adsorbate-free Mo(110) against non-crystalline Si3N4 with 4.3 NH2 and 4.3 NH per square nanometre, initial uptake of MoCl5 after the inhibitor hexafluoroacetylacetone (enol) (100 Pa; a full layer wherever it stays), precursor pressure of 10 Pa by transition-state theory on rev-vdW-DF2//r²SCAN+rVV10 (no better than guessing on published processes) (remark: this method missed its lab check on sticking probabilities; first steps on ideal surfaces, not a film's selectivity; one patch of a glass that a learned potential made; the slab has a lower form; this approach missed its lab check on selectivity; uptake on Mo(110) is rough; uptake on Si3N4 is rough) → log10 uptake rate on Mo(110) minus log10 uptake rate on Si3N4 at 250 °C 1.4